Simulation summary

Calculations on ordered Hf0.75Zr0.25Pt3 (space group P4/mmm) with DFT-r2SCAN yield a N_5d(E_F) of Hf in states/(eV·Hf atom) of 0.029, a N_4d(E_F) of Zr in states/(eV·Zr atom) of 0.035 and a N_5d(E_F) of Pt in states/(eV·Pt atom) of 0.018.

With DFT-r2SCAN, we obtain for La5Ir2Ge (space group I4/mcm) a DOS at the Fermi level of 0.84 per eV per atom.

With DFT-r2SCAN, we obtain for Ti5NiSb2 (space group I4/mcm) a formation enthalpy of -0.51 eV/atom.

With r2SCAN+rVV10, we obtain for Ba3CrU2S9 (space group P-3m1) a formation enthalpy of -1.93 eV/atom.